{"compound": "amorphous In-Ga-Zn oxide (In:Ga:Zn = 2:3:1)", "system": "O atom (neighbours Ga at 1.85 Å (which has 4 O), In at 2.09 Å (5 O), In at 2.14 Å (5 O)), defect-free, quenched sample 7, 1 eV broadening, energy scale calibrated to ZnO's measured peak", "method": "LAK with a full core hole on r2SCAN geometries", "remark": "such values missed their lab check; a learned potential made the glass", "O K-edge absorption threshold (taken at a cross-section of 0.25 Mb) [eV]": 531.35, "normalized first moment of the O K-edge XAS spectrum over 528–548 eV [eV]": 538.42, "O K-edge XAS peak position (1st of 5 peaks) [eV]": 532.5, "O K-edge absorption peak energy (2nd of 5 peaks) [eV]": 537.7, "E_peak (O K-edge absorption, peak 3 of 5) [eV]": 539.7, "O K-edge XAS peak position (4th of 5 peaks) [eV]": 544.0}
{"compound": "GaN(0001) with co-adsorbed H on surrounding sites", "system": "reaction SiH2Cl2(g) + NH2* → NH(SiH2Cl)* + HCl(g) (exchange with a surface group; the molecule's Si atom gives one of its own H atoms to the leaving group, and takes the surface's) at a surface Ga atom, H-covered to 0.75 monolayer, next to an H-covered Ga, 1.05 nm² periodic surface cell", "method": "r2SCAN+rVV10", "remark": "not checked against measurements; a barrierless path may exist; a higher saddle may lie on the way; other bonds change too; the products lie above the transition state; the saddle covers only a later part of the step; the surface rearranged as it relaxed", "activation barrier relative to the start of the reaction pathway [eV]": 1.67, "apparent barrier referenced to separated reactants [eV]": -0.49}